Calculated properties

Formula; Theory; E_bind [eV]; log₁₀(ΔV_th/mV); log10 gate leakage (A/cm^2); log₁₀ RTN (µV)
lone Sn in HfO2, 2 nm on 1.3 nm of SiO2 with a dipole of +0.3 V; VASP (HSE06 single points, Freysoldt); 0.000; -0.762; -3.48; 1.95